formula, theory, calculated minimum direct band gap [eV], calculated SOC-corrected band gap [eV]
perovskite ZrCaS₃, HSE06 hybrid DFT, 2.02, 2.00